{"formula": "orthorhombic Zn5AgSr2", "sg": "Cmcm, orthorhombic", "xc": "r²SCAN", "interband ε2 at 3 eV": 5.1, "interband ε2 at 5 eV": 3.8}